| Crystal | Symmetry | System | lab value | Method | Remark | Result |
|---|---|---|---|---|---|---|
| RhGaSe3 | - | neutral Rh vacancy in a sheet, 20-atom cell, from the pure elements | - | r²SCAN | doubtful: the cell, or its vacuum, may be too small for this result | ΔEf 2.6 eV |
| BeZn4S5 | I-4m2 | (100) surface, 5.6 Å film | - | r²SCAN | - | E_vac − E_CBM 3.7 eV |
| cubic BaNbO3 | - | Cd_Nb, sublattice concentration 1/8 | - | r²SCAN | doubtful | substitution energy E_sub 2.8 eV |
| monoclinic Cd2Hg2STe3 | #8 | - | - | PET-OMAD-S (machine-learned potential) | - | formation energy -0.3 eV per atom |
| monoclinic Y2C3N6 | #12 | As_N (site 2 of 3), with 8.33% arsenic | - | HSE | - | calculated widest gap in the density of states around EF 3.050 eV; calculated energy of the lowest unoccupied state relative to the highest occupied state 3.050 eV |
| tetragonal AuAg2In(100) surface | #119 | 6.3 Å thick | - | r2SCAN+rVV10+SOC | - | workfunction 4.4 eV |
| monoclinic Sr3Al2Ge4(110) surface | #12 | 11.8 Å thick | - | HSE12 | doubtful: the differences between the cells may be largely numerical noise or rounding | workfunction 3.1 eV |
| cubic CsB3H3 | #225 | v_B^0, 28-atom cell, chemical potentials of the pure elements | - | revTPSS | doubtful: it includes the strain energy of another functional's geometry | ΔEf 3.2 eV |
| orthorhombic MnBiS2Cl | #62 | Bi_Mn^0, supercell of 40 atoms | - | r2SCAN+rVV10 | not the ground state | largest local magnetic moment (spin contribution) 4.515 μB |
| Y3In3Ga2N8 | Pm | neutral Ga vacancy (site 2 of 2), 32-atom cell | - | r²SCAN | - | average outward displacement of the defect's nearest neighbors 0.373 Å; max. displacement of host atoms 0.420 Å |
| cubic MgCuP | #216 | - | - | r²SCAN | - | average volume per atom 16 Å³/atom |
| cubic SrSnO3 | Pm-3m | - | SrSnO3 (perovskite, Pnma): optical gap 4.06 eV | HSE | - | calculated E_gap 3.2 eV |
| Ti5Cu2Al3 | P-1 | neutral Cu vacancy, 30-atom cell | - | HSEsol | - | mean density of states in a window of roughly ±0.4 eV centred on EF 0.666 states/eV per atom |
| tetragonal YSc2N3(100) surface | #129 | 8.2 Å thick | - | HSE | - | E_vac − E_CBM 2.6 eV |
| tetragonal ZrNi2Si2 | #139 | Mn_Ni, sublattice concentration 1/10 | - | GGA-PBEsol | - | substitution energy E_sub 0.8 eV |
| tetragonal BaIn4Ga3 | #123 | Rb_Ba, sublattice concentration 1/4 | - | HSE | - | substitution energy E_sub 1.4 eV |